Computed values

Formula	Space group	System	Method	Remark	Number of singly occupied orbitals in the +2 charge state	Number of singly occupied orbitals in the +1 charge state	Number of singly occupied orbitals in the 0 charge state
Ba3 O7 Sr4	#71	native Ba interstitial (Ba_i)	r²SCAN with HSE06 band edges	further charges may be stable	0.00	1	0.00